Calculated properties

* cation-codoped polar orthorhombic ZrO2 containing Lu (3.12% of cation sites) and Nb (3.12% of cation sites), stress-free, Zr30LuNbO64 SQS supercell, one configuration: PBEsol mean static dielectric constant at fixed strain 26.7, εaa(0) at fixed strain, a being the long axis 23.0, static dielectric constant along b at fixed strain 29.3, low-frequency dielectric constant along [001], the polar axis, at constant strain 27.8
* tetragonal (P42/nmc) ZrO2 with Ge on 6.25% of the cation sites, with the dopants filling adjacent cation planes in turn, normal to the polar phase's b axis, stress-free, Zr30Ge2O64 cell: HSE06 (remark: the same calculation in r2SCAN+rVV10 missed its lab check) mean static dielectric constant at fixed strain 38.0, ε_min^S (static, smallest principal value) 20.3, intermediate principal low-frequency dielectric constant at constant strain, ionic plus electronic 44.5, largest principal static εr at constant strain 49.1
* tetragonal (P42/nmc) HfO2 with La on 3.12% of the cation sites and Nb on 3.12% of the cation sites, stress-free, one quasi-random Hf30LaNbO64 cell: r²SCAN+rVV10 (remark: this method missed its lab check; the tetragonal cell is distorted, and is tetragonal only on average) mean static dielectric constant at fixed strain 31.1, ε_min^S (static, smallest principal value) 18.4, intermediate principal low-frequency dielectric constant at constant strain, ionic plus electronic 37.0, largest principal static εr at constant strain 37.9
* polar o-Hf0.5Zr0.5O2 with 6.25% of the cations replaced by Si, (111) film, -1% epitaxial strain, one Hf15Zr15Si2O64 SQS supercell: r2SCAN (remark: not checked against measurements) mean static dielectric constant at fixed strain 26.7, εzz^S (static, z along the film normal) 27.5, mean optical dielectric constant 4.77, εaa(0) at fixed strain, a being the long axis 19.6, static dielectric constant along b at fixed strain 28.6, low-frequency dielectric constant along [001], the polar axis, at constant strain 32.0
* (Al,Gd):Hf0.5Zr0.5O2, tetragonal P42/nmc, 6.25% Al plus 6.25% Gd cation-site substitution with compensating vacancies on 3.12% of O sites, stress-free, Hf14Zr14Al2Gd2O62 SQS supercell, one configuration: r2SCAN (remark: the same calculation in r2SCAN+rVV10 missed its lab check; the tetragonal cell is distorted, and is tetragonal only on average) mean static dielectric constant at fixed strain 27.7, ε_min^S (static, smallest principal value) 24.1, intermediate principal low-frequency dielectric constant at constant strain, ionic plus electronic 27.5, largest principal static εr at constant strain 31.5
* rutile-structured TiO2, (101) film strained 50% of the way to the lattice of RuO2, space group P21/c, the ideal rutile cell's axes, single domain at 0 K and fixed strain: r²SCAN+rVV10 with PBEsol's Born charges and ε∞ (remark: this method missed its lab check; functionals disagree over twofold along one direction; undoped rutile TiO2 comes out much too soft) average static dielectric constant 259, static out-of-plane permittivity 342, static dielectric constant along a 243, zero-frequency dielectric constant for E ∥ b 195, static εr along c 339
* polar o-ZrO2 with 3.12% of the cations replaced by Ge, stress-free, Zr31GeO64 SQS supercell, one configuration: r²SCAN+rVV10 mean static dielectric constant at fixed strain 25.4, εaa(0) at fixed strain, a being the long axis 21.0, static dielectric constant along b at fixed strain 27.4, low-frequency dielectric constant along [001], the polar axis, at constant strain 27.8
* N-doped tetragonal (P42/nmc) Hf0.5Zr0.5O2 with N on 6.25% of anion sites and charge-compensating O vacancies on 3.12% of O sites, stress-free, Hf16Zr16O58N4 SQS supercell, one configuration: PBEsol (remark: the same calculation in r2SCAN+rVV10 missed its lab check; the tetragonal cell is distorted, and is tetragonal only on average; the cell is held, and may deform if free) mean static dielectric constant at fixed strain 39.4, ε_min^S (static, smallest principal value) 24.2, intermediate principal low-frequency dielectric constant at constant strain, ionic plus electronic 46.3, largest principal static εr at constant strain 47.6
* tetragonal Hf0.25Zr0.75O2 (P42/nmc) whose O sites are 1.56% vacant, uncompensated, stress-free, Zr24Hf8O63 SQS supercell, one configuration: HSE06 (remark: the same calculation in r2SCAN+rVV10 missed its lab check) mean static dielectric constant at fixed strain 56.2, ε_min^S (static, smallest principal value) 18.2, intermediate principal low-frequency dielectric constant at constant strain, ionic plus electronic 73.9, largest principal static εr at constant strain 76.5
* cation-codoped polar orthorhombic Hf0.5Zr0.5O2 containing Sc (12.5% of cation sites) and Ta (12.5% of cation sites), stress-free, Hf12Zr12Sc4Ta4O64 SQS supercell, one configuration: LDA mean static dielectric constant at fixed strain 23.4, εaa(0) at fixed strain, a being the long axis 20.9, static dielectric constant along b at fixed strain 25.8, low-frequency dielectric constant along [001], the polar axis, at constant strain 23.5
* HfO2 in the tetragonal P42/nmc phase with 6.25% cerium substitution on the cation sublattice, Hf30Ce2O64 SQS supercell, one configuration, matched to the polar phase's (001) plane at 0% biaxial strain, own lowest-energy orientation: r2SCAN (remark: the same calculation in r2SCAN+rVV10 missed its lab check; the tetragonal cell is distorted, and is tetragonal only on average; functionals disagree widely) mean static dielectric constant at fixed strain 28.2, clamped static out-of-plane κ for a fourfold axis lying in the film plane 35.2, ε_min^S (static, smallest principal value) 18.1, intermediate principal low-frequency dielectric constant at constant strain, ionic plus electronic 31.0, largest principal static εr at constant strain 35.3
* monoclinic (P21/c) ZrO2 with Ba on 6.25% of the cation sites and compensating vacancies on 3.12% of the O sites, clamped to the polar phase's (001) plane at +2% biaxial strain, in its own lowest orientation, one quasi-random Zr30Ba2O62 cell: LDA (remark: not checked against measurements) mean static dielectric constant at fixed strain 19.6, strain-clamped static permittivity along the film normal, with both the long axis and the twofold axis in the plane of the film 21.8, mean optical dielectric constant 5.21, ε_min^S (static, smallest principal value) 16.7, intermediate principal low-frequency dielectric constant at constant strain, ionic plus electronic 20.2, largest principal static εr at constant strain 21.8
* charge-compensated Sr-doped tetragonal ZrO2 (P42/nmc) with Sr on 3.12% of cation sites and vacancies on 1.56% of O sites, Zr31SrO63 SQS supercell, one configuration, matched to the polar phase's (001) plane at -3% biaxial strain, own lowest-energy orientation: LDA (remark: the same calculation in r2SCAN+rVV10 missed its lab check) mean static dielectric constant at fixed strain 34.4, out-of-plane static dielectric constant at fixed strain, with the fourfold axis along the film normal 21.5, ε_min^S (static, smallest principal value) 21.4, intermediate principal low-frequency dielectric constant at constant strain, ionic plus electronic 37.5, largest principal static εr at constant strain 44.4
* polar Pca2₁ phase of Hf0.5Zr0.5O2 with 18.8 cat.% Tm and compensating vacancies on 4.69% of O sites, stress-free, Hf13Zr13Tm6O61 SQS supercell, one configuration: PBEsol (remark: the polar phase is strongly distorted) mean static dielectric constant at fixed strain 26.0, εaa(0) at fixed strain, a being the long axis 22.3, static dielectric constant along b at fixed strain 26.0, low-frequency dielectric constant along [001], the polar axis, at constant strain 29.8
* monoclinic (P21/c) Hf0.5Zr0.5O2 with Gd on 3.12% of the cation sites and Ta on 3.12% of the cation sites, stress-free, one quasi-random Hf15Zr15GdTaO64 cell: r2SCAN mean static dielectric constant at fixed strain 19.2, ε_min^S (static, smallest principal value) 15.7, intermediate principal low-frequency dielectric constant at constant strain, ionic plus electronic 20.0, largest principal static εr at constant strain 21.8
* polar orthorhombic (Pca21) Hf0.5Zr0.5O2 with Ti on 6.25% of the cation sites, (111) film at -2% biaxial strain, one quasi-random Hf15Zr15Ti2O64 cell: r2SCAN (remark: not checked against measurements) mean static dielectric constant at fixed strain 24.1, εzz^S (static, z along the film normal) 25.7, mean optical dielectric constant 5.01, εaa(0) at fixed strain, a being the long axis 21.0, static dielectric constant along b at fixed strain 25.9, low-frequency dielectric constant along [001], the polar axis, at constant strain 25.4
* polar Pca2₁ phase of HfO2 with 12.5 cat.% Al and compensating vacancies on 3.12% of O sites, (001) film, 0% epitaxial strain, one Hf28Al4O62 SQS supercell: r2SCAN (remark: not checked against measurements; a more distorted form of the stress-free polar phase is lower) mean static dielectric constant at fixed strain 24.1, εzz^S (static, z along the film normal) 29.0, mean optical dielectric constant 4.46, εaa(0) at fixed strain, a being the long axis 19.2, static dielectric constant along b at fixed strain 24.2, low-frequency dielectric constant along [001], the polar axis, at constant strain 29.0
* Al-doped rutile TiO2 with 2 Al replacing Ti and 1 O vacancy per 16 formula units, lowest arrangement found, (100) film at 0% biaxial strain, space group Fmm2, the ideal rutile cell's axes, single domain at 0 K and fixed strain: LDA (remark: the same calculation in r2SCAN+rVV10 missed its lab check; functionals give different space groups; undoped rutile TiO2 comes out much too soft) average static dielectric constant 199, static out-of-plane permittivity 80.8, static dielectric constant along a 81.2, zero-frequency dielectric constant for E ∥ b 81.3, static εr along c 436
* polar Pca2₁ phase of ZrO2 with 6.25 cat.% Ga and compensating vacancies on 1.56% of O sites, (111) film, +1% epitaxial strain, one Zr30Ga2O63 SQS supercell: r²SCAN+rVV10 (remark: not checked against measurements) mean static dielectric constant at fixed strain 28.2, εzz^S (static, z along the film normal) 29.7, mean optical dielectric constant 4.98, εaa(0) at fixed strain, a being the long axis 21.4, static dielectric constant along b at fixed strain 28.7, low-frequency dielectric constant along [001], the polar axis, at constant strain 34.5
* (La,Gd):ZrO2, tetragonal P42/nmc, 6.25% La plus 6.25% Gd cation-site substitution with compensating vacancies on 3.12% of O sites, stress-free, Zr28La2Gd2O62 SQS supercell, one configuration: PBEsol (remark: the same calculation in r2SCAN+rVV10 missed its lab check) mean static dielectric constant at fixed strain 37.2, ε_min^S (static, smallest principal value) 26.4, intermediate principal low-frequency dielectric constant at constant strain, ionic plus electronic 36.8, largest principal static εr at constant strain 48.5
* P21/c HfO2 with 6.25% of the cations replaced by Eu, charge-balanced by O vacancies at 1.56% site concentration, stress-free, Hf30Eu2O63 SQS supercell, one configuration: r²SCAN+rVV10 mean static dielectric constant at fixed strain 17.2, ε_min^S (static, smallest principal value) 14.5, intermediate principal low-frequency dielectric constant at constant strain, ionic plus electronic 17.8, largest principal static εr at constant strain 19.4
* polar Pca2₁ phase of ZrO2 with 6.25 cat.% Y and compensating vacancies on 1.56% of O sites, (111) film, 0% epitaxial strain, one Zr30Y2O63 SQS supercell: LDA (remark: not checked against measurements) mean static dielectric constant at fixed strain 25.1, εzz^S (static, z along the film normal) 25.0, mean optical dielectric constant 5.40, εaa(0) at fixed strain, a being the long axis 21.1, static dielectric constant along b at fixed strain 26.4, low-frequency dielectric constant along [001], the polar axis, at constant strain 27.8
* cation-codoped polar orthorhombic ZrO2 containing Sc (9.38% of cation sites) and V (9.38% of cation sites), stress-free, Zr26Sc3V3O64 SQS supercell, one configuration: LDA (remark: linear only in small fields) mean static dielectric constant at fixed strain 32.8, εaa(0) at fixed strain, a being the long axis 27.4, static dielectric constant along b at fixed strain 32.4, low-frequency dielectric constant along [001], the polar axis, at constant strain 38.5
* perovskite cell of 8 BaTiO3 units with 7 of its titanium atoms replaced by tin, one quasi-random cell, stress-free, space group Pm-3m, pseudocubic axes a ≤ b ≤ c, single domain at 0 K and fixed strain: LDA (remark: the same calculation in r2SCAN+rVV10 missed its lab check) average static dielectric constant 25.1, static dielectric constant along a 25.1, zero-frequency dielectric constant for E ∥ b 25.1, static εr along c 25.1
* polar Pca2₁ phase of ZrO2 with 6.25 cat.% La and compensating vacancies on 1.56% of O sites, (001) film, +1% epitaxial strain, one Zr30La2O63 SQS supercell: LDA (remark: not checked against measurements) mean static dielectric constant at fixed strain 26.6, εzz^S (static, z along the film normal) 28.4, mean optical dielectric constant 5.45, εaa(0) at fixed strain, a being the long axis 22.8, static dielectric constant along b at fixed strain 28.5, low-frequency dielectric constant along [001], the polar axis, at constant strain 28.4
* tetragonal (P42/nmc) Hf0.5Zr0.5O2 with uncompensated vacancies on 3.12% of the O sites, clamped to the polar phase's (111) plane at -2% biaxial strain, in its own lowest orientation, one quasi-random Hf16Zr16O62 cell: LDA (remark: the same calculation in r2SCAN+rVV10 missed its lab check; linear only in small fields; functionals disagree widely) mean static dielectric constant at fixed strain 59.9, static permittivity normal to the film at fixed strain, with its fourfold axis at about 55° to the film's normal 95.2, ε_min^S (static, smallest principal value) 19.5, intermediate principal low-frequency dielectric constant at constant strain, ionic plus electronic 37.0, largest principal static εr at constant strain 123.1
* perovskite CaTiO3 with 2 La for Ca and 2 Al for Ti in 8 formula units, one quasi-random cell, stress-free, space group P1, pseudocubic axes a ≤ b ≤ c, single domain at 0 K and fixed strain: r²SCAN+rVV10 with PBEsol's Born charges and ε∞ (remark: this method missed its lab check; the perovskite cell's tilts and polarity may come from its cation order; the cell is polar, so this may be a frozen ferroelectric's response; r2SCAN+rVV10 overestimates undoped CaTiO3's permittivity) average static dielectric constant 87.2, static dielectric constant along a 90.6, zero-frequency dielectric constant for E ∥ b 84.7, static εr along c 86.4
* titanium-doped Hf0.5Zr0.5O2, monoclinic P21/c polymorph, 12.5% cation-site doping, Hf14Zr14Ti4O64 SQS supercell, one configuration, matched to the polar phase's (001) plane at 0% biaxial strain, own lowest-energy orientation: LDA (remark: not checked against measurements) mean static dielectric constant at fixed strain 20.7, static κ normal to the film at fixed strain, long axis out-of-plane, 2-fold axis in-plane 16.4, mean optical dielectric constant 5.45, ε_min^S (static, smallest principal value) 16.0, intermediate principal low-frequency dielectric constant at constant strain, ionic plus electronic 22.5, largest principal static εr at constant strain 23.5
* Pca2_1 Hf0.5Zr0.5O2:(Al,Ga) with 3.12% Al and 3.12% Ga on the cation sublattice and 1.56% charge-compensating V_O on the O sublattice, stress-free, Hf15Zr15AlGaO63 SQS supercell, one configuration: HSE06 mean static dielectric constant at fixed strain 24.4, εaa(0) at fixed strain, a being the long axis 19.9, static dielectric constant along b at fixed strain 25.5, low-frequency dielectric constant along [001], the polar axis, at constant strain 27.6
* perovskite phase of GdScO3, (001)-oriented film under 0% biaxial strain, space group P21/m, pseudocubic axes with a ≤ b, single domain, 0 K, constant strain: LDA (remark: not checked against measurements; functionals give different space groups) average static dielectric constant 23.9, static out-of-plane permittivity 23.1, static dielectric constant along a 22.8, zero-frequency dielectric constant for E ∥ b 26.1, static εr along c 23.0
* P21/c HfO2 with 3.12% of the cations replaced by Ba, charge-balanced by O vacancies at 1.56% site concentration, stress-free, Hf31BaO63 SQS supercell, one configuration: r²SCAN+rVV10 mean static dielectric constant at fixed strain 17.6, ε_min^S (static, smallest principal value) 14.6, intermediate principal low-frequency dielectric constant at constant strain, ionic plus electronic 18.7, largest principal static εr at constant strain 19.5
* Si-doped anatase TiO2 (2 Si replacing Ti per 8 f.u.), single SQS, relaxed to zero stress, space group C2/m, ideal anatase axes with a ≤ b, single domain at 0 K and constant strain: r²SCAN+rVV10 with PBEsol's Born charges and ε∞ (remark: this method missed its lab check) average static dielectric constant 29.2, static dielectric constant along a 32.5, zero-frequency dielectric constant for E ∥ b 32.9, static εr along c 22.3